Computed values

| compound | system | theory | remark | result |
|---|---|---|---|---|
| GaN:Hf (P63mc, [Hf] = 1.2×10²¹ cm⁻³, 2.78% of Ga sites) | periodic array of neutral dopants, at the undoped r2SCAN lattice, no spin-orbit coupling | LAK on r2SCAN geometries | the same calculation in HSE06 missed its lab check | computed band-gap change ΔE_g for jellium electron doping of the pure host to the same carrier concentration -0.022 eV; shift of the absorption edge to higher energy in the dopant-free host with the same number of extra electrons in jellium 1.471 eV; optical effective mass of the undoped host with the same number of electrons added in a jellium background 0.459 m_0; unscreened plasma frequency of the undoped host with the same number of electrons in a jellium background 1.91 eV |
| MgZnO2 (Pmc21) with Si on 6.25% of the Zn sites (1.3×10²¹ cm⁻³) | ordered alloy, periodic array of neutral dopants, at the undoped r2SCAN lattice, no spin-orbit coupling | HSE06 on r2SCAN geometries | this method missed its lab check | computed band-gap change ΔE_g for jellium electron doping of the pure host to the same carrier concentration -0.300 eV; shift of the absorption edge to higher energy in the dopant-free host with the same number of extra electrons in jellium 1.419 eV; optical effective mass of the undoped host with the same number of electrons added in a jellium background 0.548 m_0; unscreened plasma frequency of the undoped host with the same number of electrons in a jellium background 2.58 eV |
| GaAlAs2 (P-4m2) with a substitutional Te concentration of 6.8×10²⁰/cm³ (3.12% of As lattice sites) | ordered alloy, periodic array of neutral dopants, at the undoped r2SCAN lattice, no spin-orbit coupling | HSE06 on r2SCAN geometries | this method missed its lab check | computed band-gap change ΔE_g for jellium electron doping of the pure host to the same carrier concentration -0.018 eV |
| MgZnO2, Pmc2₁ phase, with 12.5% of Zn replaced by Ce (2.6 × 10^21 cm^-3) | ordered alloy, periodic array of neutral dopants, at the undoped r2SCAN lattice, no spin-orbit coupling | HSE06 on r2SCAN geometries | this method missed its lab check | computed band-gap change ΔE_g for jellium electron doping of the pure host to the same carrier concentration -0.304 eV; shift of the absorption edge to higher energy in the dopant-free host with the same number of extra electrons in jellium 1.417 eV; optical effective mass of the undoped host with the same number of electrons added in a jellium background 0.547 m_0; unscreened plasma frequency of the undoped host with the same number of electrons in a jellium background 2.58 eV |
| ZnO:Y (P6₃mc) with [Y] = 5.9×10²⁰ cm⁻³ (1.39% of Zn sites) | periodic array of neutral dopants, at the undoped r2SCAN lattice, no spin-orbit coupling | TASK on r2SCAN geometries | the same calculation in HSE06 missed its lab check | computed band-gap change ΔE_g for jellium electron doping of the pure host to the same carrier concentration -0.029 eV; shift of the absorption edge to higher energy in the dopant-free host with the same number of extra electrons in jellium 0.857 eV; optical effective mass of the undoped host with the same number of electrons added in a jellium background 0.397 m_0; unscreened plasma frequency of the undoped host with the same number of electrons in a jellium background 1.43 eV |
| Cl:CdSe in the wurtzite (P6₃mc) phase at [Cl] = 1.1×10²¹ cm⁻³ (6.25% of the Se sites) | periodic array of neutral dopants, at the undoped r2SCAN+rVV10 lattice, no spin-orbit coupling | LAK on r2SCAN geometries | the same calculation in HSE06 missed its lab check | computed band-gap change ΔE_g for jellium electron doping of the pure host to the same carrier concentration -0.008 eV; shift of the absorption edge to higher energy in the dopant-free host with the same number of extra electrons in jellium 1.495 eV; optical effective mass of the undoped host with the same number of electrons added in a jellium background 0.472 m_0; unscreened plasma frequency of the undoped host with the same number of electrons in a jellium background 1.79 eV |
| Ga-site-doped GaSb (F-43m) with 5.5×10²⁰ Sn atoms per cm³ (3.12% of that sublattice) | periodic array of neutral dopants, at the undoped r2SCAN+rVV10 lattice, no spin-orbit coupling | DFT-r2SCAN | the same calculation in HSE06 missed its lab check | computed band-gap change ΔE_g for jellium electron doping of the pure host to the same carrier concentration 0.000 eV |
| Zn2SnO4 (P4122):F_O 6.25%, 3.1×10²¹ cm⁻³ | periodic array of neutral dopants, site beside 3 Zn and 1 Sn, at the undoped r2SCAN lattice, site symmetry 1, no spin-orbit coupling | TASK on r2SCAN geometries | the same calculation in HSE06 missed its lab check; another form is close in energy, and other methods may prefer it | computed band-gap change ΔE_g for jellium electron doping of the pure host to the same carrier concentration -0.104 eV; shift of the absorption edge to higher energy in the dopant-free host with the same number of extra electrons in jellium 1.738 eV; optical effective mass of the undoped host with the same number of electrons added in a jellium background 0.605 m_0; unscreened plasma frequency of the undoped host with the same number of electrons in a jellium background 2.65 eV |